amorphous HfO$_2$ with 6.7 OH per 100 Å² of surface, reaction Ge2H6 → Ge2H5* + H* (with the H going to the surface's O), surface cell area 1.19 nm², p = 10 Pa
functional: transition-state theory on r2SCAN+rVV10
remark: this method missed its lab check on sticking probabilities; one patch of a glass that a learned potential made; other bonds change too; with estimated vibrations
log10 of the first-order pre-exponential factor for reaction of the adsorbed species in s⁻¹ at 250 °C: 11.6
decadic logarithm of the rate coefficient in s⁻¹ for reaction out of the adsorbed state at 250 °C: 5.3